1. Si substituting for Co at the coincidence interface of B20 CoSi(001) with Ti-terminated TiN(111), antisite coverage of 1 per 1.15 nm², lattice matching 6:15 (surface cells), θ = 0°, ε(TiN) = 1.5%, -2.4%: r²SCAN (remark: not checked against measurements; an idealized interface, with no sites tried inside the TiN; the host has moments that may be an artifact; the interface was relaxed in a higher electronic state) segregation energy from a substitutional site in bulk CoSi (negative if bound) (most stable site) -2.04 eV
2. Si_Co at the coincidence interface of B20 CoSi(001) with O-terminated α-quartz SiO2(0001), antisite on the Co sublattice at 1.3 Å from the interfacial plane, 1.54 nm² per antisite, 8:7 supercell matching, rotation 0°, in-plane strain in SiO2 of 2.9% and 1.8%: r²SCAN (remark: not checked against measurements; an idealized interface, with no sites tried inside the SiO2; the partner has distorted; the host has moments that may be an artifact; the interface was relaxed in a higher electronic state) segregation energy from a substitutional site in bulk CoSi (negative if bound) -2.77 eV